DFT results

| Compound | Symmetry | System | Functional | Mean atomic volume [Å3/atom] |
|---|---|---|---|---|
| In$_{2}$GaAs$_{2}$Sb | P3m1 | uniaxially strained by -0.8% along [0001] | r2SCAN | 28.6 |